Simulation summary

With an optimally tuned hybrid with spin-orbit coupling, we obtain for scandium rhodium oxide (Sc3RhO6) (R-3, rhombohedral) a calculated electronic band gap of 4.0 eV. With r2SCAN+rVV10, we obtain for Cu3SnS4 (I-42m) a net magnetization of 0.0 μB/atom.